Computed values

The (010) surface of orthorhombic Au5Hf [Cmmm, #65] (18.1 Å thick film) was studied in r2SCAN, where its mean distance to the nearest neighbour equals 2.831 Å, its distance between the film's outermost nuclei equals 16.14 Å and its shortest distance between two atoms equals 2.797 Å.

Within r2SCAN, the (110) surface of CuSnSb [F-43m] (4.6 Å film) is found to have a mean distance to the nearest neighbour of 2.608 Å, a distance between the film's outermost nuclei of 2.668 Å and a shortest distance between two atoms of 2.581 Å.

The (10-10) surface of rhombohedral ScO [R-3m, #166] (9.5 Å thick film) was studied in r2SCAN, where its mean distance to the nearest neighbour equals 2.030 Å, its distance between the film's outermost nuclei equals 9.524 Å and its shortest distance between two atoms equals 1.934 Å.

The (11-20) surface of rhombohedral InNaSe2 [R-3m, #166] (4.0 Å thick film) was studied in r2SCAN, where its mean distance to the nearest neighbour equals 2.676 Å, its distance between the film's outermost nuclei equals 2.465 Å and its shortest distance between two atoms equals 2.601 Å.

Within HSE06, the (11-20) surface of hexagonal BeNaP [P6_3/mmc, #194] (9.2 Å thick film) is found to have a mean distance to the nearest neighbour of 2.298 Å, a distance between the film's outermost nuclei of 7.759 Å and a shortest distance between two atoms of 1.953 Å.

Within r2SCAN, the (010) surface of monoclinic Pd5Pt [C2/m, #12] (12.4 Å thick film) is found to have a mean distance to the nearest neighbour of 2.702 Å, a distance between the film's outermost nuclei of 10.90 Å and a shortest distance between two atoms of 2.674 Å.

The (100) surface of tetragonal Fe2Ce2O3S2 [I4/mmm, #139] (5.8 Å thick film) was studied in PBEsol, where its mean distance to the nearest neighbour equals 2.175 Å, its distance between the film's outermost nuclei equals 4.421 Å and its shortest distance between two atoms equals 1.916 Å.

Within HSE06, the (11-20) surface of trigonal SrLi2Se2 [P-3m1, #164] (10.7 Å thick film) is found to have a mean distance to the nearest neighbour of 2.635 Å, a distance between the film's outermost nuclei of 8.556 Å and a shortest distance between two atoms of 2.492 Å.

The (100) surface of B-type Lu2O3 (11.2 Å thick film) was studied in HSE06, where its mean distance to the nearest neighbour equals 2.176 Å, its distance between the film's outermost nuclei equals 10.23 Å and its shortest distance between two atoms equals 2.123 Å.

The (11-20) surface of trigonal TaZr2SiC4 [P3m1, #156] (5.1 Å thick film) was studied in r2SCAN, where its mean distance to the nearest neighbour equals 2.000 Å, its distance between the film's outermost nuclei equals 3.671 Å and its shortest distance between two atoms equals 1.833 Å.

Within PBEsol, a slab cut parallel to the (010) plane of NiCuMg2Ge2 (~12 Å slab cut parallel to {001} of the tetragonal parent structure, with Cd occupying the outermost Mg sites) is found to have a mean distance to the nearest neighbour of 2.539 Å, a height between the outermost atoms of 10.08 Å and a distance from a replaced site to the nearest atom of the rest of the film of 2.782 Å.

The (10-10) surface of rhombohedral ordered W0.625Mo0.375 [R32, #155] (8.2 Å thick film) was studied in r2SCAN, where its mean distance to the nearest neighbour equals 2.562 Å, its distance between the film's outermost nuclei equals 6.783 Å and its shortest distance between two atoms equals 2.468 Å.

The (110) surface of tetragonal Fe3MnHf4 [P4/mmm, #123] (8.8 Å thick film) was studied in PBEsol, where its mean distance to the nearest neighbour equals 2.607 Å, its distance between the film's outermost nuclei equals 6.678 Å and its shortest distance between two atoms equals 2.541 Å.

Within PBEsol, the (101) surface of tetragonal Mn2B [I4/mcm, #140] (4.7 Å thick film) (remark: doubtful) is found to have a mean distance to the nearest neighbour of 2.048 Å, a distance between the film's outermost nuclei of 3.779 Å and a shortest distance between two atoms of 1.957 Å.

Within PBEsol, the (111) surface of cubic Co8N [Fm-3m, #225] (16.4 Å thick film) is found to have a mean distance to the nearest neighbour of 1.977 Å, a distance between the film's outermost nuclei of 14.30 Å and a shortest distance between two atoms of 1.812 Å.

Within r2SCAN, the (010) surface of monoclinic AlLa2Si [P2_1/m, #11] (12.2 Å thick film) is found to have a mean distance to the nearest neighbour of 2.842 Å, a distance between the film's outermost nuclei of 10.56 Å and a shortest distance between two atoms of 2.501 Å.